When silicon-site tin (Sn_{Si}) in NiP₂Si (P3m1, #156) (doped with 25% tin) is calculated with DFT-r2SCAN, the unit cell dimension a is 3.521 Å, the c-axis lattice parameter is 6.465 Å, the average distance from the dopant site to its 4 nearest neighbors is 2.489 Å and the change in average atomic volume is 4.002 %.
We ran DFT-PBEsol on Pt substituting for Ga in MnGa4 (Im-3m) (1 in 32) and found that its unit cell dimension a is 5.521 Å, its average distance from the dopant site to its 2 nearest neighbors is 2.552 Å and its change in average atomic volume is 0.205 %.
In experiments on Br6Cs2Hf (Fm-3m), a = 10.91 Å (K2PtCl6 type). We ran DFT-HSE06 on vacancy-ordered double perovskite Br₆Cs₂Hf and found that its unit cell dimension a is 11.14 Å, its ρ is 4.436 g cm⁻³, its average nearest-neighbor distance is 2.912 Å and its shortest interatomic distance d_min is 2.617 Å.
We ran DFT-r2SCAN on Bi₃PS₃ (P2₁/m, #11) and found that its unit cell dimension a is 8.247 Å, its unit cell dimension b is 4.083 Å and its c-axis lattice parameter is 11.62 Å.
When indium-site zinc (Zn_{In}) in In₂N₃Ti₅ (R3̄m, #166) (1 in every 8 substituted) is calculated with DFT-r2SCAN, the unit cell dimension a is 3.053 Å, the c-axis lattice parameter is 49.09 Å, the average distance from the dopant site to its 12 nearest neighbors is 2.993 Å and the change in average atomic volume is -0.885 %.
When CoFe₆Ni₂Pd₃ (P4mm, #99) is calculated with DFT-r2SCAN, the unit cell dimension a is 2.682 Å and the c-axis lattice parameter is 20.94 Å.
We ran DFT-r2SCAN on ScPd4ZnGa2 (Immm) and found that its unit cell dimension a is 6.212 Å, its unit cell dimension b is 6.333 Å, its c-axis lattice parameter is 12.30 Å, its ρ is 9.270 g cm⁻³, its average nearest-neighbor distance is 2.675 Å and its average bond length from Ga to its 8 closest atoms is 2.680 Å.
When indium-site palladium (Pd_{In}) in rock-salt AsIn (Fm3̄m, #225) (1 in every 16 substituted) is calculated with DFT-r2SCAN, the unit cell dimension a is 5.658 Å, the average distance from the dopant site to its 6 nearest neighbors is 2.586 Å and the change in average atomic volume is -1.364 %.
When BeAs2 (P21/c) is calculated with DFT-HSE06, the unit cell dimension a is 8.634 Å, the unit cell dimension b is 7.274 Å, the c-axis lattice parameter is 7.520 Å, the ρ is 4.578 g cm⁻³, the average nearest-neighbor distance is 2.239 Å and the angle between the a and c axes of the conventional cell is 102.6 °.
As measured, HfS (P-6m2) has a = 3.375, c = 3.435 Å (hexagonal). We ran DFT-r2SCAN on WC-type HfS (P6̄m2, #187) and found that its unit cell dimension a is 3.393 Å, its c-axis lattice parameter is 3.435 Å, its ρ is 10.21 g cm⁻³, its average nearest-neighbor distance is 2.605 Å and its shortest interatomic distance d_min is 2.605 Å.
When Sn substituting for Al (next to 6 Al, 1 Cu, 1 Pt and 4 W) in W4PtCuAl10 (Fmmm) (1 in 20) is calculated with DFT-r2SCAN, the unit cell dimension a is 7.623 Å, the unit cell dimension b is 7.635 Å, the c-axis lattice parameter is 16.56 Å, the average distance from the dopant site to its 12 nearest neighbors is 2.858 Å and the change in average atomic volume is 1.762 %.
We ran DFT-r2SCAN on Sn3Ge4Si5 (P1) and found that its unit cell dimension a is 4.072 Å, its unit cell dimension b is 6.741 Å and its c-axis lattice parameter is 10.83 Å.